crystal	space group	system	functional	remark	result
PdBaS₂	Cmcm, #63	p-type transport	HSE06 with spin–orbit coupling	-	thermoelectric power (TEP) at 600 K with doping of 1e+18 per cubic centimetre 716 uV/K; thermoelectric power (TEP) at 600 K with doping of 1e+19 per cubic centimetre 518 uV/K; thermoelectric power (TEP) at 600 K with doping of 1e+20 per cubic centimetre 320 uV/K; thermoelectric power (TEP) at 600 K with doping of 1e+21 per cubic centimetre 126 uV/K
Al2GeO5	Pnnm	holes	r²SCAN with spin–orbit coupling	-	thermoelectric power (TEP) at 600 K with doping of 1e+18 per cubic centimetre 751 uV/K; thermoelectric power (TEP) at 600 K with doping of 1e+19 per cubic centimetre 552 uV/K; thermoelectric power (TEP) at 600 K with doping of 1e+20 per cubic centimetre 355 uV/K; thermoelectric power (TEP) at 600 K with doping of 1e+21 per cubic centimetre 165 uV/K
Ga₅As₃S₃	Pmm2, #25	electron transport	HSE06 with spin–orbit coupling	-	thermoelectric power (TEP) at 600 K with doping of 1e+18 per cubic centimetre -391 uV/K; thermoelectric power (TEP) at 600 K with doping of 1e+19 per cubic centimetre -213 uV/K; thermoelectric power (TEP) at 600 K with doping of 1e+20 per cubic centimetre -99 uV/K
VZnAsO₆	P3̄1c, #163	electron transport	HSE06 with spin–orbit coupling	-	thermoelectric power (TEP) at 600 K with doping of 1e+18 per cubic centimetre -670 uV/K; thermoelectric power (TEP) at 600 K with doping of 1e+19 per cubic centimetre -473 uV/K; thermoelectric power (TEP) at 600 K with doping of 1e+20 per cubic centimetre -283 uV/K; thermoelectric power (TEP) at 600 K with doping of 1e+21 per cubic centimetre -139 uV/K
K₄SiO₄ (tetrapotassium orthosilicate)	P2₁/c, #14	p-type transport	HSE06 with spin–orbit coupling	The holes are so heavy that they may hop rather than move in bands, which the calculation assumes	thermoelectric power (TEP) at 600 K with doping of 1e+18 per cubic centimetre 827 uV/K; thermoelectric power (TEP) at 600 K with doping of 1e+19 per cubic centimetre 628 uV/K; thermoelectric power (TEP) at 600 K with doping of 1e+20 per cubic centimetre 430 uV/K; thermoelectric power (TEP) at 600 K with doping of 1e+21 per cubic centimetre 231 uV/K
In₂C₃N₆	R3̄c, #167	electron transport	HSE06 with spin–orbit coupling	-	thermoelectric power (TEP) at 600 K with doping of 1e+18 per cubic centimetre -568 uV/K; thermoelectric power (TEP) at 600 K with doping of 1e+19 per cubic centimetre -371 uV/K; thermoelectric power (TEP) at 600 K with doping of 1e+20 per cubic centimetre -184 uV/K; thermoelectric power (TEP) at 600 K with doping of 1e+21 per cubic centimetre -57 uV/K
HoH₃ (holmium(III) hydride)	P3̄c1, #165	electron transport	hybrid DFT (HSE06)	-	thermoelectric power (TEP) at 600 K with doping of 1e+18 per cubic centimetre -28 uV/K; thermoelectric power (TEP) at 600 K with doping of 1e+19 per cubic centimetre -220 uV/K; thermoelectric power (TEP) at 600 K with doping of 1e+20 per cubic centimetre -105 uV/K
Cu2HgSnTeSe3	Cm	electrons	r²SCAN with spin–orbit coupling	The undoped crystal's own electrons and holes change the coefficient by 10 μV/K or more up to 10¹⁹ per cm³ at 300 K, up to 10¹⁹ at 600 K and up to 10²⁰ at 900 K, and the second set's often at heavier doping and lower temperature too. Those values hang on the overlap, and on giving electrons and holes the same relaxation time. r2SCAN can close a real gap	thermoelectric power (TEP) at 600 K with doping of 1e+18 per cubic centimetre -42 uV/K; thermoelectric power (TEP) at 600 K with doping of 1e+19 per cubic centimetre -56 uV/K; thermoelectric power (TEP) at 600 K with doping of 1e+20 per cubic centimetre -85 uV/K
Rb₂Bi₂Se₃O₉F₂	Cm, #8	electron transport	HSE06 with spin–orbit coupling	-	thermoelectric power (TEP) at 600 K with doping of 1e+18 per cubic centimetre -617 uV/K; thermoelectric power (TEP) at 600 K with doping of 1e+19 per cubic centimetre -420 uV/K; thermoelectric power (TEP) at 600 K with doping of 1e+20 per cubic centimetre -236 uV/K; thermoelectric power (TEP) at 600 K with doping of 1e+21 per cubic centimetre -96 uV/K
CoLaC₂	Cc, #9	p-type transport	HSE06 with spin–orbit coupling	-	thermoelectric power (TEP) at 600 K with doping of 1e+18 per cubic centimetre -40 uV/K; thermoelectric power (TEP) at 600 K with doping of 1e+19 per cubic centimetre 101 uV/K; thermoelectric power (TEP) at 600 K with doping of 1e+20 per cubic centimetre 280 uV/K; thermoelectric power (TEP) at 600 K with doping of 1e+21 per cubic centimetre 105 uV/K
BaPdS₂O₈	C2/m, #12	p-type transport	HSE06 with spin–orbit coupling	The holes are so heavy that they may hop rather than move in bands, which the calculation assumes	thermoelectric power (TEP) at 600 K with doping of 1e+18 per cubic centimetre 784 uV/K; thermoelectric power (TEP) at 600 K with doping of 1e+19 per cubic centimetre 586 uV/K; thermoelectric power (TEP) at 600 K with doping of 1e+20 per cubic centimetre 387 uV/K; thermoelectric power (TEP) at 600 K with doping of 1e+21 per cubic centimetre 181 uV/K
tetragonal lanthanum oxide fluoride	-	electron transport	r²SCAN with spin–orbit coupling	-	thermoelectric power (TEP) at 600 K with doping of 1e+18 per cubic centimetre -842 uV/K; thermoelectric power (TEP) at 600 K with doping of 1e+19 per cubic centimetre -644 uV/K; thermoelectric power (TEP) at 600 K with doping of 1e+20 per cubic centimetre -445 uV/K; thermoelectric power (TEP) at 600 K with doping of 1e+21 per cubic centimetre -249 uV/K
ScNaCl₄	Pbcn, #60	electron transport	r²SCAN with spin–orbit coupling	The electrons are so heavy that they may hop rather than move in bands, which the calculation assumes	thermoelectric power (TEP) at 600 K with doping of 1e+18 per cubic centimetre -814 uV/K; thermoelectric power (TEP) at 600 K with doping of 1e+19 per cubic centimetre -615 uV/K; thermoelectric power (TEP) at 600 K with doping of 1e+20 per cubic centimetre -417 uV/K; thermoelectric power (TEP) at 600 K with doping of 1e+21 per cubic centimetre -216 uV/K
Y₁₃La₃O₂₄	C2, #5	electron transport	HSE06 with spin–orbit coupling	-	thermoelectric power (TEP) at 600 K with doping of 1e+18 per cubic centimetre -512 uV/K; thermoelectric power (TEP) at 600 K with doping of 1e+19 per cubic centimetre -315 uV/K; thermoelectric power (TEP) at 600 K with doping of 1e+20 per cubic centimetre -138 uV/K; thermoelectric power (TEP) at 600 K with doping of 1e+21 per cubic centimetre -10 uV/K
AlCu₂BS₄	I4̄, #82	electron transport	HSE06 with spin–orbit coupling	-	thermoelectric power (TEP) at 600 K with doping of 1e+18 per cubic centimetre -492 uV/K; thermoelectric power (TEP) at 600 K with doping of 1e+19 per cubic centimetre -297 uV/K; thermoelectric power (TEP) at 600 K with doping of 1e+20 per cubic centimetre -138 uV/K; thermoelectric power (TEP) at 600 K with doping of 1e+21 per cubic centimetre -79 uV/K
AgCsCl₃	I4/mmm, #139	electron transport	r²SCAN with spin–orbit coupling	The undoped crystal's own electrons and holes change the coefficient by 10 μV/K or more up to 10²¹ per cm³ at 300 K, up to 10²¹ at 600 K and up to 10²¹ at 900 K, and the second set's often at heavier doping and lower temperature too. Those values hang on the overlap, and on giving electrons and holes the same relaxation time. r2SCAN can close a real gap. HSE06 gives these bands no gap	thermoelectric power (TEP) at 600 K with doping of 1e+18 per cubic centimetre -15 uV/K; thermoelectric power (TEP) at 600 K with doping of 1e+19 per cubic centimetre -15 uV/K; thermoelectric power (TEP) at 600 K with doping of 1e+20 per cubic centimetre -16 uV/K; thermoelectric power (TEP) at 600 K with doping of 1e+21 per cubic centimetre -15 uV/K
Sr₂MgWO₆ (strontium magnesium tungstate)	Fm3̄m, #225	electron transport	r²SCAN with spin–orbit coupling	-	thermoelectric power (TEP) at 600 K with doping of 1e+18 per cubic centimetre -780 uV/K; thermoelectric power (TEP) at 600 K with doping of 1e+19 per cubic centimetre -582 uV/K; thermoelectric power (TEP) at 600 K with doping of 1e+20 per cubic centimetre -384 uV/K; thermoelectric power (TEP) at 600 K with doping of 1e+21 per cubic centimetre -187 uV/K
orthorhombic black elemental phosphorus	-	electron transport	r²SCAN with spin–orbit coupling	The undoped crystal's own electrons and holes change the coefficient by 10 μV/K or more up to 10¹⁹ per cm³ at 300 K, up to 10¹⁹ at 600 K and up to 10²⁰ at 900 K, and the second set's often at heavier doping and lower temperature too. Those values hang on the gap, and on giving electrons and holes the same relaxation time. r2SCAN can close a real gap. HSE06 gives these bands a gap of 0.41 eV	thermoelectric power (TEP) at 600 K with doping of 1e+18 per cubic centimetre -28 uV/K; thermoelectric power (TEP) at 600 K with doping of 1e+19 per cubic centimetre -101 uV/K; thermoelectric power (TEP) at 600 K with doping of 1e+20 per cubic centimetre -154 uV/K; thermoelectric power (TEP) at 600 K with doping of 1e+21 per cubic centimetre -78 uV/K
TaGaF₆	Fm3̄m, #225	p-type transport	HSE06 with spin–orbit coupling	-	thermoelectric power (TEP) at 600 K with doping of 1e+18 per cubic centimetre 719 uV/K; thermoelectric power (TEP) at 600 K with doping of 1e+19 per cubic centimetre 521 uV/K; thermoelectric power (TEP) at 600 K with doping of 1e+20 per cubic centimetre 324 uV/K; thermoelectric power (TEP) at 600 K with doping of 1e+21 per cubic centimetre 140 uV/K
Ca3PN	Pm-3m	electrons	HSE06 with spin–orbit coupling	-	thermoelectric power (TEP) at 600 K with doping of 1e+18 per cubic centimetre -530 uV/K; thermoelectric power (TEP) at 600 K with doping of 1e+19 per cubic centimetre -333 uV/K; thermoelectric power (TEP) at 600 K with doping of 1e+20 per cubic centimetre -153 uV/K; thermoelectric power (TEP) at 600 K with doping of 1e+21 per cubic centimetre -47 uV/K
Cd4Te3Se	P-43m	holes	HSE06 with spin–orbit coupling	-	thermoelectric power (TEP) at 600 K with doping of 1e+18 per cubic centimetre 568 uV/K; thermoelectric power (TEP) at 600 K with doping of 1e+19 per cubic centimetre 371 uV/K; thermoelectric power (TEP) at 600 K with doping of 1e+20 per cubic centimetre 186 uV/K; thermoelectric power (TEP) at 600 K with doping of 1e+21 per cubic centimetre 65 uV/K
CuS₂F	C222₁, #20	p-type transport	r²SCAN with spin–orbit coupling	The undoped crystal's own electrons and holes change the coefficient by 10 μV/K or more up to 10²¹ per cm³ at 300 K, up to 10²¹ at 600 K and up to 10²¹ at 900 K, and the second set's often at heavier doping and lower temperature too. Those values, of which some even have their sign reversed, hang on the overlap, and on giving electrons and holes the same relaxation time. r2SCAN can close a real gap. HSE06 gives these bands no gap	thermoelectric power (TEP) at 600 K with doping of 1e+18 per cubic centimetre -8 uV/K; thermoelectric power (TEP) at 600 K with doping of 1e+19 per cubic centimetre -8 uV/K; thermoelectric power (TEP) at 600 K with doping of 1e+20 per cubic centimetre -8 uV/K; thermoelectric power (TEP) at 600 K with doping of 1e+21 per cubic centimetre -4 uV/K
rhombohedral perovskite barium cerium oxide	-	electron transport	r²SCAN with spin–orbit coupling	The electrons are so heavy that they may hop rather than move in bands, which the calculation assumes	thermoelectric power (TEP) at 600 K with doping of 1e+18 per cubic centimetre -970 uV/K; thermoelectric power (TEP) at 600 K with doping of 1e+19 per cubic centimetre -772 uV/K; thermoelectric power (TEP) at 600 K with doping of 1e+20 per cubic centimetre -574 uV/K; thermoelectric power (TEP) at 600 K with doping of 1e+21 per cubic centimetre -380 uV/K
Ba2TiSe4	P21/m	holes	HSE06 with spin–orbit coupling	-	thermoelectric power (TEP) at 600 K with doping of 1e+18 per cubic centimetre 689 uV/K; thermoelectric power (TEP) at 600 K with doping of 1e+19 per cubic centimetre 490 uV/K; thermoelectric power (TEP) at 600 K with doping of 1e+20 per cubic centimetre 292 uV/K; thermoelectric power (TEP) at 600 K with doping of 1e+21 per cubic centimetre 97 uV/K
Hf2TeS6	C2/m	holes	HSE06 with spin–orbit coupling	-	thermoelectric power (TEP) at 600 K with doping of 1e+18 per cubic centimetre 688 uV/K; thermoelectric power (TEP) at 600 K with doping of 1e+19 per cubic centimetre 489 uV/K; thermoelectric power (TEP) at 600 K with doping of 1e+20 per cubic centimetre 292 uV/K; thermoelectric power (TEP) at 600 K with doping of 1e+21 per cubic centimetre 103 uV/K
MoY₆O₁₂	R3̄, #148	electron transport	r²SCAN with spin–orbit coupling	The electrons are so heavy that they may hop rather than move in bands, which the calculation assumes	thermoelectric power (TEP) at 600 K with doping of 1e+18 per cubic centimetre -776 uV/K; thermoelectric power (TEP) at 600 K with doping of 1e+19 per cubic centimetre -578 uV/K; thermoelectric power (TEP) at 600 K with doping of 1e+20 per cubic centimetre -379 uV/K; thermoelectric power (TEP) at 600 K with doping of 1e+21 per cubic centimetre -176 uV/K
In₂GeTe	I4̄2d, #122	electron transport	HSE06 with spin–orbit coupling	-	thermoelectric power (TEP) at 600 K with doping of 1e+18 per cubic centimetre -176 uV/K; thermoelectric power (TEP) at 600 K with doping of 1e+19 per cubic centimetre -68 uV/K
UH₁₂C₈O₆	P1̄, #2	electron transport	r²SCAN with spin–orbit coupling	The electrons are so heavy that they may hop rather than move in bands, which the calculation assumes	thermoelectric power (TEP) at 600 K with doping of 1e+18 per cubic centimetre -786 uV/K; thermoelectric power (TEP) at 600 K with doping of 1e+19 per cubic centimetre -588 uV/K; thermoelectric power (TEP) at 600 K with doping of 1e+20 per cubic centimetre -389 uV/K; thermoelectric power (TEP) at 600 K with doping of 1e+21 per cubic centimetre -183 uV/K
Mg₃Ba₂H₁₀	C2/m, #12	p-type transport	HSE06 with spin–orbit coupling	-	thermoelectric power (TEP) at 600 K with doping of 1e+18 per cubic centimetre 725 uV/K; thermoelectric power (TEP) at 600 K with doping of 1e+19 per cubic centimetre 527 uV/K; thermoelectric power (TEP) at 600 K with doping of 1e+20 per cubic centimetre 329 uV/K; thermoelectric power (TEP) at 600 K with doping of 1e+21 per cubic centimetre 135 uV/K
ZnSe (zinc monoselenide)	R3m, #160	electron transport	HSE06 with spin–orbit coupling	-	thermoelectric power (TEP) at 600 K with doping of 1e+18 per cubic centimetre -330 uV/K; thermoelectric power (TEP) at 600 K with doping of 1e+19 per cubic centimetre -151 uV/K; thermoelectric power (TEP) at 600 K with doping of 1e+20 per cubic centimetre -45 uV/K
kyanite (Al₂SiO₅)	P1̄, #2	p-type transport	r²SCAN with spin–orbit coupling	-	thermoelectric power (TEP) at 600 K with doping of 1e+18 per cubic centimetre 752 uV/K; thermoelectric power (TEP) at 600 K with doping of 1e+19 per cubic centimetre 553 uV/K; thermoelectric power (TEP) at 600 K with doping of 1e+20 per cubic centimetre 355 uV/K; thermoelectric power (TEP) at 600 K with doping of 1e+21 per cubic centimetre 162 uV/K
Pd₂P₂O₇ (palladium(II) diphosphate)	C2/c, #15	electron transport	r²SCAN with spin–orbit coupling	The undoped crystal's own electrons and holes change the coefficient by 10 μV/K or more up to 10¹⁸ per cm³ at 900 K, and the second set's often at heavier doping and lower temperature too. Those values hang on the gap, and on giving electrons and holes the same relaxation time. r2SCAN usually makes a gap too narrow. HSE06 gives these bands a gap of 2.85 eV	thermoelectric power (TEP) at 600 K with doping of 1e+18 per cubic centimetre -721 uV/K; thermoelectric power (TEP) at 600 K with doping of 1e+19 per cubic centimetre -523 uV/K; thermoelectric power (TEP) at 600 K with doping of 1e+20 per cubic centimetre -328 uV/K; thermoelectric power (TEP) at 600 K with doping of 1e+21 per cubic centimetre -151 uV/K